Simulation summary

Compound; Symmetry; System; Theory; Remark; Result
surface-hydroxylated m-ZrO2(-111) (4.5 OH_br/nm²); -; "Cl atom (bonded to Ti, and to Zr of the surface; one of 2 alike) of intact adsorbed TiCl4, coverage 0.75 per nm²"; PBEsol ΔSCF on r2SCAN+rVV10 geometries; "not checked against measurements; a bond of the surface opens"; EB(Cl 2p3/2) − EB(Cl 2p3/2, Cl bonded to Ti in TiCl4 gas) -2.68 eV
(10-10)-cut slab of B4 (wurtzite, P63mc) GaN with 6 cationic layers and vacuum on both sides; -; 2×1 cell, bare, doped with 1 Sc for Ga per 33 Å² cell, dopants in the second cation layer; one-shot HSE06 on r2SCAN+rVV10 orbitals and geometries; the same calculation in r2SCAN+rVV10 missed its lab check; energy of segregation from the centre of the film (negative if favourable) -0.028 eV per Sc
HCl-adsorbed rutile GeO2(110) (surface density 2.8 HCl nm⁻², no preadsorbed species); -; reaction HCl(g) → HCl(surface, split or whole), 1.07 nm² cell; rev-vdW-DF2//r2SCAN+rVV10; "not checked against measurements; sensitive to the slab's thickness"; "ΔEr averaged over coverage from 0 to this value -1.54 eV; mean differential reaction energy over the coverage step from 1.9 per nm² to this coverage -1.48 eV"
hydroxylated α-Al2O3(0001), with 15.3 bridging OH per nm²; -; "reaction O-Zr(NEtMe)3* + H2O → O-Zr(NEtMe)2(OH)* + HNEtMe (co-reactant's ligand exchange; following O-H* + Zr(NEtMe)4 → O-Zr(NEtMe)3* + HNEtMe; the grafted Zr is bonded to one O and two OH of the surface), 1.37 nm² cell"; r2SCAN+rVV10; -; "vibrational zero-point contribution to the adsorption energy ΔE_ads in the pre-reaction complex 0.09 eV; ZPE contribution to ΔE_rxn (separated products relative to separated reactants) 0.09 eV"
beta-Ga2O3; C2/m; Be-for-Ga substitution complexed with a Li-for-Ga substitution, charge -2, spin 1/2, on the Ga site with 4 O at a mean 1.84 Å and the Ga site with 6 O at a mean 2.00 Å, about C1 symmetry, nucleus: Ga with 4 O at 1.82 to 1.88 Å, 1.88 Å from the atom with the most spin; hybrid DFT (HSE06); -; "⁶⁹Ga quadrupole coupling constant 25.4 MHz; quadrupolar asymmetry parameter ηQ 0.61; N↑ − N↓ in the atom's Voronoi cell -0.007 electrons; local s-channel spin population (PAW-sphere projection) -0.006 electrons; site-projected net spin of p character (PAW sphere) -0.011 electrons; d-orbital spin population in the atom's PAW sphere 0.005 electrons"
pristine bixbyite-type In2O3(111); -; "Si atom (in Cl3Si; bonded to 3 Cl, and to O of the surface) of reacted SiCl4 (split into Cl3Si (on O) and Cl (on In)), coverage 0.56 per nm²"; r2SCAN+rVV10; other products may be lower; "minimum bond distance r_min(Si–Cl) 2.01 Å; d_max(Si–Cl) 2.10 Å; adsorbate–substrate bond distance d(Si–O) 1.60 Å; height h above the top non-H atom of the adsorbate-free slab 1.7 Å"
zincblende Si0.5Ge0.5; -; Cr in an interstitial position, an ordered alloy, charge +1, spin 5/2, about Td symmetry, nucleus: Si with 4 Ge at 2.39 to 2.47 Å and 1 Cr at 2.51 Å, 2.51 Å from the atom with the most spin, mean of 4 alike; PBEsol on HSE06 geometries; the isotropic part lacks core polarization; "isotropic hyperfine constant a(²⁹Si) 5.05 MHz; axial component b of the ²⁹Si hyperfine tensor (A∥ = a + 2b) 0.82 MHz"
HfSiO4; I4_1/amd; Na-for-Si substitution; hybrid DFT (HSE06); -; "r_min(Na–O), charge state q = +3 2.14 Å; magnitude of the Na displacement from its lattice site for defect charge +3 1.68 Å; r_min(Na–O), charge state q = +2 2.06 Å; magnitude of the Na displacement from its lattice site for defect charge +2 1.68 Å; r_min(Na–O), charge state q = +1 1.98 Å; magnitude of the Na displacement from its lattice site for defect charge +1 1.62 Å"
reaction Ni(iPr-dad)2* → Ni(CH3CH(CH3)NCHCHNC(CH3)CH3)(iPr-dad)* + H* on Ni/Si-terminated NiSi(111) precovered with 2.6 Si per nm²; -; 1.54 nm² cell, iPr-dad: 1,4-diisopropyl-1,4-diazabutadiene; harmonic transition-state theory on RPBE//rev-vdW-DF2; "DFT didn't follow the whole path; may be too fast, as any rise to the separated fragments isn't counted; the reactant is unbound in this method, so this means little"; "log10 of the forward rate coefficient in s⁻¹ at 200 °C 6.5; log10 of the forward rate coefficient in s⁻¹ at 300 °C 7.7; log10 of the forward rate coefficient in s⁻¹ at 400 °C 8.5"
InP (F-43m) at a substitutional Y doping level of 6.1×10²⁰ cm⁻³ (In-site dopant fraction x = 3.12%); -; periodic array of neutral dopants, at the undoped r2SCAN+rVV10 lattice, no spin-orbit coupling; HSE06 on r2SCAN geometries; not checked against measurements; "mean energy of the Y d level in the conduction band relative to the VBM 3.03 eV; conduction-band Y d-level bottom (VBM set to zero) 3.03 eV; upper edge of the Y d level in the conduction band relative to the VBM 3.03 eV; occupancy of the Y d level in the conduction band 0.0 %; Y character of the Y d level in the conduction band 31 %"
zinc-blende GaAs; F-43m; Ir on Ga's site, net spin 1 μB at charge +1 and 2 μB at charge 0; hybrid DFT (HSE06); "the spin is unsure; such values missed their lab check"; "E_rel (q = +1, from the q = 0 geometry) 0.14 eV; dimensionless Huang–Rhys coupling constant S for the defect relaxing in charge state +1 from its charge 0 geometry 11; ħω_eff, charge state q = +1, along the +1/0 configuration coordinate 13 meV; E_rel (q = 0, from the q = +1 geometry) 0.15 eV; dimensionless Huang–Rhys coupling constant S for the defect relaxing in charge state 0 from its charge +1 geometry 10; ħω_eff, charge state q = 0, along the +1/0 configuration coordinate 13 meV"
Ge(111), with one H on each top Ge atom; -; etch step (*Ge)SiBr3 → *GeBr + SiBr2(g) (SiBr2 leaving), 1.25 nm² cell; HSE06-D3(BJ)//r2SCAN+rVV10; not checked against measurements; reaction energy to the adsorbed final state, before desorption 1.52 eV
GaP (F-43m) at a substitutional Se doping level of 3.9×10²⁰ cm⁻³ (P-site dopant fraction x = 1.56%); -; periodic array of neutral dopants, at the undoped r2SCAN lattice, no spin-orbit coupling; LAK on r2SCAN geometries; the same calculation in HSE06 missed its lab check; computed electron-induced band gap change in the pristine host (jellium model, equal carrier density) 0.001 eV
SnSSe stacked AbC AcB on a PtSe2 layer, its Se side down and S side up (Se-Sn-S); -; sites lettered from the bottom, anions in capitals, strained to a common lattice; rev-vdW-DF2; not checked against measurements; "valence band edge referenced to the upper vacuum level -5.885 eV; CBM vs. vacuum (top surface) -5.670 eV"
HfO2(-111) (monoclinic, hydroxylated, 2.3 terminal OH nm⁻² + 2.3 bridging OH nm⁻²); -; "O atom (bonded to C, and to Hf of the surface; one of 2 alike) of intact adsorbed Cr(CO)6, coverage 0.76 per nm²"; r2SCAN ΔSCF on r2SCAN+rVV10 geometries; "not checked against measurements; a bond of the surface opens"; "EB(O 1s) − EB(O 1s, O bonded to C in Cr(CO)6 gas) -1.72 eV; O 1s BE shift, initial-state part (reference: O bonded to C in gas-phase Cr(CO)6) -0.41 eV; final-state term of ΔBE(O 1s) vs. gas-phase Cr(CO)6 (reference O bonded to C) -1.31 eV"
substitutional P on the Si sublattice with added H, near the interface of HfO2/SiO2 on Si0.75Ge0.25(001) with the in-plane lattice constant of Si; -; 2.1 Å into the Si0.75Ge0.25 from interface 1, the upper (001) face of Si0.75Ge0.25 against SiO2; HISS; "one site in one model; includes a wider rearrangement of the stack; its depth differs with its charge; not checked against measurements"; hydrogen binding energy (positive when bound, relative to the free atom) for a charge-conserving reaction at q = +1 1.81 eV
TaSi2; P6222; free-standing 0.78 nm thick (10-10) film, 11 atomic layers, both faces Si-terminated and cut 0.66 Å above the next Si layer; PBEsol on rescaled r2SCAN geometries; not checked against measurements; "formation energy per atom relative to the bulk compound at 0 K (chemical potential of excess atoms taken from silicon in the diamond structure) 0.484 eV atom⁻¹; excess energy per unit nominal surface area at 0 K with diamond-structure silicon as the reference for surplus atoms 2.11 J m⁻²"
bare (0001) β-Si3N4; -; "F atom (bonded to Si of the surface; F-surface Si 1.61 Å) of reacted CF4 (split into CF2 (on N) and 2 × F (on Si)), coverage 0.67 per nm²"; PBEsol ΔSCF on r2SCAN+rVV10 geometries; "its lab check passed, but had no case like this; the surface is metastable, as it has a lower form; other products may be lower"; F 1s binding energy (referenced to the vacuum level of the adsorbate-free surface, calibrated to one measured line) 691.58 eV
tantalum nitride (Ta5N6); P6_3/mcm; Au in an interstitial position; DFT (r2SCAN); "not checked against measurements; the ideal crystal is unstable in this method"; solution energy of Au relative to bulk Au 5.96 eV
ordered In0.125Al0.875N; Cm; Pd in an interstitial position, an ordered alloy; r2SCAN with HSE06 band edges; "a lower state may be missing; such peaks were too low in GaN"; PL peak position for radiative electron capture by the +1 charge state 2.02 eV
wurtzite GaN; -; Cd-for-Ga substitution, charge 0, spin 1/2, about Cs symmetry, nucleus: N with 3 Ga at 1.90 to 1.92 Å and 1 Cd at 2.14 Å, 3.56 Å from the atom with the most spin, mean of 2 alike; PBEsol on HSE06 geometries; -; "¹⁴N Fermi contact hyperfine constant 1.18 MHz; dipolar hyperfine coupling T of ¹⁴N (A∥ = A_iso + 2T) 2.58 MHz; quadrupolar coupling constant CQ for nitrogen-14 -0.82 MHz; N↑ − N↓ in the atom's Voronoi cell 0.050 electrons"
Ni3Si; Pm-3m; Ar migration by the interstitial mechanism, at rest Ar takes a site of Si and pushes that atom out; RPBE on rescaled r2SCAN geometries; "not checked against measurements; the lowest interstitial has a host atom off its site, which may take a high barrier to reach; in the undisturbed crystal it would dissolve less, bind to vacancies more strongly and perhaps move faster; the small cell strains the interstitial, raising its energy; the small cell strains the saddle, raising its energy; reaching this path from the most stable site may cost more"; "migration energy for three-dimensional diffusion excluding zero-point energy 0.69 eV; Em for 3D diffusion (incl. r2SCAN ZPE) 0.69 eV"
amorphous Ga-Zn-O with Ga:Zn = 1:1; -; O atom (bonded to 1 Ga and 2 Zn at 1.86 to 2.04 Å), defect-free, quenched sample 6; LAK on r2SCAN geometries; "such values missed their lab check; a learned potential made the glass; the sign means little, as η is near 1"; ¹⁷O quadrupolar coupling constant C_Q -3.42 MHz
In2O3 (Ia-3) with Zr on 1.56% of the In sites (4.8×10²⁰ cm⁻³); -; periodic array of neutral dopants, site beside 6 O, at the undoped r2SCAN lattice, site symmetry 2, no spin-orbit coupling; LAK on r2SCAN geometries; "not checked against measurements; another form is close in energy, and other methods may prefer it"; "dopant-induced VB edge shift (host-core reference) -0.023 eV; band-unfolding weight of the VBM state 96 %; Zr character of the VBM 0.0 %; EC(doped) − EC(undoped) with the host cores aligned 0.026 eV; CBM spectral weight 99 %; Zr-projected weight of the conduction-band edge 0.3 %"
the aqueous oxidation of the Ge-Ge bond of GeH(GeH3)(OH)-GeH3 (a cluster model of germanium) by H2O2 with HCl; -; 3 further explicit waters, etchant at 1 mol/L, its parts already together, multistep oxidation; PBE0-D3(BJ)/SMD//B3LYP-D4; "this method missed its lab check; the change with temperature is unreliable; ωB97M-V's barriers for Ge and SiGe are far above those from measured etch rates"; log10 of the per-bond transition state theory rate in s⁻¹ at 80 °C with 1 M preformed etchant complex -5.3
a single Y adatom on Pd(100); -; -; RPBE; "the same calculation in r2SCAN+rVV10 missed its lab check on metal adatoms; the program warned about an electronic state; the slab's magnetism may be an artefact"; adsorption energy relative to the free atom (negative = bound) -6.291 eV
near-interface Si vacancy in SiO2/Si(111); -; 0.9 Å into the Si from interface 1, at a site bonded to 1 O + 3 Si; TASK; "one site in one model; includes a wider rearrangement of the stack; the carrier is trapped on other atoms nearby; its rebonding leaves an atom further out short of a bond; a broken-symmetry spin state; the same calculation in HSE06 missed its lab check"; 0/-1 CTL with respect to the VBM of Si 0.69 eV
hafnium nitride (HfN); Fm-3m; unsupported 2.93-nm-thick nanosheet with (100) faces, made, 13 atomic layers; PBEsol on rescaled r2SCAN geometries; this method missed its lab check on elements' work functions; Φ 2.36 eV
second transition state in the aqueous oxidation of the Ge-Si bond of Ge(OH)2F-SiH3 (a cluster model of SiGe) by peracetic acid; -; "3 further explicit waters, etchant at 1 mol/L, multistep oxidation; at this point: Si-O forms and Ge-O breaks"; B3LYP-D4/C-PCM; -; "Ge-Si bond distance (bond to the leaving group) 2.405 Å; magnitude of the imaginary frequency ν‡ 56 cm⁻¹"
SiC; F-43m; S_C at the C core of the Lomer edge dislocation, Burgers vector 1/2⟨110⟩, line along ⟨110⟩, glide plane (001), core structure: 5/7 ring, one defect per 12.3 Å of line; DFT (r2SCAN); "this method missed its lab check in Si; the crystal between the cell's cores is strongly sheared"; "defect–dislocation binding energy at EF = EV + 0.34 eV, positive for attraction 1.03 eV; defect–dislocation binding energy at EF = EV + 1.66 eV, positive for attraction 1.32 eV"
breakdown of W(C2H5)F already adsorbed on tungsten (110) into WF* and C2H5*; -; -; harmonic transition-state theory on rev-vdW-DF2; this method missed its lab check on barriers; "log10 of the forward rate coefficient in s⁻¹ at 200 °C 5.0; log10 of the forward rate coefficient in s⁻¹ at 300 °C 6.4; log10 of the forward rate coefficient in s⁻¹ at 400 °C 7.4; log10 of the backward rate constant in site⁻¹ s⁻¹ at 300 °C and unit coverages 6.1"
H2O* → OH* + H* on Ir(211) precovered with 14.6 F/nm²; -; 1.09 nm² cell; RPBE//rev-vdW-DF2; "the layer rearranges into a lower form than its reference; the layer rearranges into a higher form than its reference, and a lower one may exist; the layer has a lower arrangement that the search missed; the barrier may be too high, as the path starts above the reactants' lowest state"; transition-state energy relative to the separately adsorbed products 0.79 eV